* FeCo4Pt (10-10) (space group P6/mmm, No. 191), 3.5 Å thick: GGA-PBEsol surface energy σ 2.55 J/m^2
* Cu2ZnGeS3Te (space group Cm, No. 8): HSE computed largest energy gap near the Fermi level 1.136 eV, computed energy gap between occupied and unoccupied states 1.136 eV
* MgPbSn2Te4 (space group P2/m, No. 10), point defect Sb_Sn (site 1 of 2), on 1 of 8 sublattice sites: HSE computed energy gap between occupied and unoccupied states 0.000 eV
* MAX-phase niobium gallium carbide: r²SCAN lattice constant a 3.138 angstrom, lattice constant c 13.55 angstrom, mass per unit volume 7.690 g/cc, mean NN distance 2.345 angstrom, shortest interatomic contact 2.186 angstrom [lab value: a = 3.13, c = 13.56 Å, density = 7.73 g/cm³]
* Pt2Ga2Al (space group P-3m1, No. 164): PET-OMAD-S (machine-learned potential) E_form -0.74 eV atom⁻¹
* MoMnGaC (space group P63mc), neutral Mo-on-Ga antisite, 32-atom cell, from the pure elements: r²SCAN formation enthalpy 1.81 eV
* Zr2TiC3 (space group I4/mmm, No. 139), point defect W_Ti, on 1 of 5 sublattice sites: SG4 density of states within about 0.4 eV of the Fermi energy 0.212 states/eV per atom
* spinel trisilicon tetranitride, point defect Rh_Si (4-fold site), with 16.7% rhodium: r²SCAN lattice constant a 7.902 angstrom, mean dopant–neighbour distance over the 4 closest atoms 1.930 angstrom, change in average atomic volume 6.808 %
* Sc5Bi (100) (space group Cmmm, No. 65), 8.9 Å thick: r²SCAN density of states within about 0.2 eV of the Fermi energy 1.626 states/eV per atom
* Ru3Ga (space group P63/mmc, No. 194): HISS V/N 13.3 Å3/atom
* Heusler MnCo2Sn, point defect Fe_Co, on 1 of 16 sublattice sites: GGA-PBEsol (remark: doubtful: the average over energy may be far from the value at the Fermi level itself, and can even change the other way) spin polarization near EF 45.41 %
* NaAg2PS4 (space group I-42m, No. 121), point defect Ag_Na[0], 32-atom supercell, elemental reference states: SevenNet-l3i5 (machine-learned potential) formation enthalpy 2.26 eV
* ordered Ta0.1Nb0.9 (101) (space group P4/mmm, No. 123), 9.6 Å thick: r2SCAN+D3(BJ) electron work function 3.56 eV
* In2BiSe4 (space group Imma, No. 74): GGA-PBEsol density of states within about 0.4 eV of the Fermi energy 0.254 states/eV per atom
* PtCu2 (11-20) (space group P-3m1, No. 164), 8.0 Å thick: DFT-LDA electron work function 4.97 eV
* NiAgCu2In2 (space group P3m1, No. 156): PET-OMat-S (machine-learned potential) V/N 15.8 Å3/atom
* Rb2Mn3Se4 (space group Ibam): HSE12s (remark: not the ground state) computed largest energy gap near the Fermi level 2.463 eV, computed energy gap between occupied and unoccupied states 2.463 eV, largest on-site spin moment 4.629 μB
* TiCo2Si, thin film exposing the (110) face, thickness ~8 Å, Rh replacing the outermost Co atoms: r²SCAN (remark: doubtful) electron work function 4.35 eV
* rhombohedral moly disulfide, point defect Rh_Mo, with 14.3% rhodium: HSE06+D3(BJ) computed largest energy gap near the Fermi level 0.270 eV, computed energy gap between occupied and unoccupied states 0.000 eV, total magnetic moment per cell 1.002 μB, largest on-site spin moment 0.288 μB
* Mn3Cu4Ge2 (space group P-62m): SevenNet-0 (machine-learned potential) Voigt–Reuss–Hill shear modulus 37.80 GPa, Hill Young's modulus EH 99.54 GPa, C11 139.4 GPa, C12 70.26 GPa, C13 65.39 GPa, C33 134.1 GPa
* 9R-barium metagermanate: SevenNet-0 (machine-learned potential) Voigt–Reuss–Hill shear modulus 54.83 GPa, Hill Young's modulus EH 139.7 GPa, C11 182.3 GPa, C12 69.96 GPa, C13 41.98 GPa, C33 258.7 GPa
* Mg3Cd2ZnS6 (space group P3m1, No. 156), point defect Ga_Zn, on 1 of 4 sublattice sites: DFT-LDA (remark: doubtful: it includes the strain energy of another functional's geometry) energy of substitution 1.14 eV
* ordered Ge0.5Si0.5O2 (001) (space group P-421m, No. 113), 16.7 Å thick: SevenNet-l3i5 (machine-learned potential) surface energy σ 2.26 J/m^2
* Mg3Tb (space group Fm-3m): GGA-PBEsol magnetic moment per atom 1.45 μ_B/atom